Calculated properties

formula; symmetry; system; functional; result
TiCr8ZnCu2S16; P-4m2; -; DFT-r2SCAN; "largest atomic moment 2.77 μB; magnetisation 0.56 T; lead of parallel spins over the best other order 2 meV per magnetic atom"
tetragonal Mo5Si3; I4/mcm; (110) surface; DFT-r2SCAN; surface energy 2.5 J/m2
SnY3B; Pm-3m; -; r²SCAN+rVV10; formation energy -0.6 eV/atom
GaMn3; I4/mmm; -; DFT-r2SCAN; volume 14 Å³/atom